## Cd5TeS4(100) surface (space group No. 119), terminated by Cd5TeS4 over Cd5TeS4, from the bulk band edges
hybrid DFT (HSE06) results
CBM depth below vacuum: 4.52 eV

## ScBiO4(311) surface (space group No. 65), terminated by O over O and BiSc, from the bulk band edges
DFT (r2SCAN) results
CBM depth below vacuum: 5.68 eV

## BaRuO4F (space group P-1), (021) surface, ending in O over O, O, O and BaRuF, from the bulk band edges
hybrid DFT (HSE06) results
CBM depth below vacuum: 5.88 eV

## TiNaRb3O4(001) surface (space group No. 14), terminated by Rb over O, Rb and RbNa, from the bulk band edges
DFT (r2SCAN) results
CBM depth below vacuum: -0.42 eV

## Ca2Al(SO4)2ClF2·4H2O (space group I4/m), (001) surface, ending in 4 O over Ca, from the bulk band edges
hybrid DFT (HSE06) results
CBM depth below vacuum: 0.57 eV

## Ti2CaSrO6(100) surface (space group No. 26), terminated by SrO over O, from the bulk band edges
DFT (r2SCAN) results
CBM depth below vacuum: 0.95 eV

## orthorhombic vanadium(V) oxide(001) surface (space group No. 59), terminated by O over V, from the bulk band edges
hybrid DFT (HSE06) results
CBM depth below vacuum: 6.37 eV
expt.: V2O5 (Pmmn): electron affinity 6.46 eV

## ZnSr2SbN(001) surface (space group No. 11), terminated by Sr over Sb, from the bulk band edges
hybrid DFT (HSE06) results
CBM depth below vacuum: 1.65 eV

## LiZn(CO3)(OH) (space group No. 31), (100) face, terminated by LiZn(CO3)(OH) over LiZn(CO3)(OH), from the bulk band edges
DFT (r2SCAN) results
CBM depth below vacuum: 2.29 eV

## Ti3SnO8 (space group Immm), (001) surface, ending in 2 O over Ti3SnO4, from the bulk band edges
hybrid DFT (HSE06) results
CBM depth below vacuum: 4.71 eV

## chalcopyrite ZnGeSb2(110) surface, terminated by ZnGeSb2 over ZnGeSb2, from the bulk band edges
hybrid DFT (HSE06) results
CBM depth below vacuum: 4.16 eV

## MoF3 (space group R-3c), (10-14) surface, ending in F over MoF, from the bulk band edges
hybrid DFT (HSE06) results
CBM depth below vacuum: 3.23 eV

## Sc2MnTeO8(021) surface (space group No. 65), terminated by a half layer of O over a half layer of TeO2, a half layer of O and Sc, from the bulk band edges
hybrid DFT (HSE06) results
CBM depth below vacuum: 5.40 eV

## Cd3MgTe4(110) surface (space group No. 121), terminated by Cd2Te2 over MgCdTe2, from the bulk band edges
hybrid DFT (HSE06) results
CBM depth below vacuum: 3.96 eV

## Mg2BaP2(0001) surface (space group No. 164), terminated by a half layer of Ba over P, from the bulk band edges
r2SCAN+rVV10 results
remark: The ionisation energy lies outside the usual range, so it may be wrong
CBM depth below vacuum: 0.17 eV

## SnBaS3(112) surface (space group No. 62), terminated by a half layer of S over a half layer of S and 2 S, from the bulk band edges
r2SCAN+rVV10 results
CBM depth below vacuum: 4.63 eV

## K2PdAs2 (space group Cmcm), (110) surface, ending in K over As, from the bulk band edges
hybrid DFT (HSE06) results
CBM depth below vacuum: 1.00 eV

## KSb4F13(100) surface (space group No. 82), terminated by F over Sb, F, F, F, F and F, from the bulk band edges
DFT (r2SCAN) results
CBM depth below vacuum: 2.43 eV

## TmTlS2(10-110) surface (space group No. 166), terminated by S over TlTm, from the bulk band edges
hybrid DFT (HSE06) results
remark: 4f levels left out
CBM depth below vacuum: 3.06 eV

## AlGaBaSe4(110) surface (space group No. 125), terminated by a half layer of Ba over Se, from the bulk band edges
r2SCAN+rVV10 results
CBM depth below vacuum: 1.89 eV

## AlNaK2P2(011) surface (space group No. 72), terminated by P over K, from the bulk band edges
r2SCAN+rVV10 results
CBM depth below vacuum: 1.75 eV

## wolframite-type MnMoO4 (space group P2/c), (001) surface, ending in O over O, from the bulk band edges
r2SCAN+U results
CBM depth below vacuum: 5.21 eV

## Ag2CaBaAs2(0001) surface (space group No. 164), terminated by a half layer of Ba over As, from the bulk band edges
r2SCAN+rVV10 results
remark: The ionisation energy lies outside the usual range, so it may be wrong
CBM depth below vacuum: 1.12 eV

## Ruddlesden-Popper TiYNaO4(211) surface (space group No. 57), terminated by O (out of Na2O) over 2 Na (out of Na2O) and 2 O, from the bulk band edges
DFT (r2SCAN) results
CBM depth below vacuum: 3.10 eV